CCO* → C2* + O* on Rh(211) precovered with 3.7 CHC/nm², supercell area of 1.07 nm² by harmonic transition-state theory on rev-vdW-DF2 (remark: this method missed its lab check on clean surfaces' barriers; the barrier may be too high, as the path starts above the reactants' lowest state; the layer rearranges into a higher form than its reference, and a lower one may exist) -> lg(k_fwd/s⁻¹) at 200 °C -15.5, lg(k_fwd/s⁻¹) at 300 °C -10.7, lg(k_fwd/s⁻¹) at 400 °C -7.3, log10 kb (s⁻¹ per site, unit coverages) at 300 °C -0.3
reaction Ir(cod)(Cp)* → Ir(Cp)* + cod* on Ir(111) precovered with 5.6 NH per nm², 1.61 nm² cell, cod: 1,5-cyclooctadiene by harmonic transition-state theory on RPBE//rev-vdW-DF2 (remark: the layer has a lower arrangement that the search missed; the search may have missed a lower arrangement of the layer; DFT didn't follow the whole path; may be too fast, as any rise to the separated fragments isn't counted; the reactant is unbound in this method, so this means little) -> lg(k_fwd/s⁻¹) at 200 °C -8.1, lg(k_fwd/s⁻¹) at 300 °C -4.2, lg(k_fwd/s⁻¹) at 400 °C -1.5
the reaction SiH4* → SiH3* + H* on Si-terminated CoSi2(111) precovered with 5.4 Co per nm², 1.12 nm² cell by harmonic transition-state theory on RPBE//rev-vdW-DF2 (remark: an adsorbed state may be short-lived; it may split as it lands; no saddle was found on the path) -> lg(k_fwd/s⁻¹) at 200 °C 12.3, lg(k_fwd/s⁻¹) at 300 °C 12.5, lg(k_fwd/s⁻¹) at 400 °C 12.7
dissociation of adsorbed cyclo[C(CHCH2)CHCHCHCH] into adsorbed cyclo[C(CHCH)CHCHCHCH] and adsorbed H on the Ni/Si-terminated NiSi(010) slab (axis convention b < a < c) by harmonic transition-state theory on optB88-vdW//rev-vdW-DF2 (remark: the same calculation in rev-vdW-DF2 missed its lab check on barriers) -> lg(k_fwd/s⁻¹) at 200 °C -4.0, lg(k_fwd/s⁻¹) at 300 °C -1.0, lg(k_fwd/s⁻¹) at 400 °C 1.1, log10 kb (s⁻¹ per site, unit coverages) at 300 °C 3.5